Computed values

Formula & Symmetry & Method & Result \\
\hline
Li$_6$PaO$_6$ & #166 & r2SCAN & electric field gradient V$_{zz}$ at Li 0.15 ×10²¹ V/m²; asymmetry parameter of the electric field gradient at Li 0.07; magnitude of the Li quadrupole coupling constant 0.145 MHz; max. NQR freq. (Li) 0.072 MHz; electric field gradient V$_{zz}$ at O 2.71 ×10²¹ V/m²; asymmetry parameter of the electric field gradient at O 0.08 \\
Na$_2$CoTeO$_6$ & #9 & r2SCAN+U & electric field gradient V$_{zz}$ at Co -14.2 ×10²¹ V/m²; asymmetry parameter of the electric field gradient at Co 0.53; magnitude of the Co quadrupole coupling constant 144 MHz; max. NQR freq. (Co) 29.9 MHz; electric field gradient V$_{zz}$ at Te 5.22 ×10²¹ V/m²; asymmetry parameter of the electric field gradient at Te 0.20 \\
VFe4Pd15 & P4/mmm & r2SCAN & electric field gradient V$_{zz}$ at V -1.97 ×10²¹ V/m²; asymmetry parameter of the electric field gradient at V 0.00; magnitude of the V quadrupole coupling constant 2.47 MHz; max. NQR freq. (V) 0.530 MHz \\
Ti$_5$Rh$_6$Ga & #71 & r2SCAN & electric field gradient V$_{zz}$ at Ga -1.58 ×10²¹ V/m²; asymmetry parameter of the electric field gradient at Ga 0.04; magnitude of the Ga quadrupole coupling constant 6.52 MHz; max. NQR freq. (Ga) 3.26 MHz \\
Y$_3$Rh$_9$Zn$_3$Si$_2$ & #189 & r2SCAN & electric field gradient V$_{zz}$ at Si -1.19 ×10²¹ V/m²; asymmetry parameter of the electric field gradient at Si 0.00 \\
Mg$_5$Pd$_6$As & #65 & r2SCAN & electric field gradient V$_{zz}$ at As 1.62 ×10²¹ V/m²; asymmetry parameter of the electric field gradient at As 0.38; magnitude of the As quadrupole coupling constant 12.2 MHz; max. NQR freq. (As) 6.22 MHz \\
titanium diphosphate (TiP$_2$O$_7$) & #14 & r2SCAN & electric field gradient V$_{zz}$ at Ti 1.11 ×10²¹ V/m²; asymmetry parameter of the electric field gradient at Ti 0.23; magnitude of the Ti quadrupole coupling constant 6.62 MHz; max. NQR freq. (Ti) 1.41 MHz \\
NiPt$_2$Au & #99 & r2SCAN & electric field gradient V$_{zz}$ at Ni 4.18 ×10²¹ V/m²; asymmetry parameter of the electric field gradient at Ni 0.00; magnitude of the Ni quadrupole coupling constant 16.4 MHz; max. NQR freq. (Ni) 8.19 MHz \\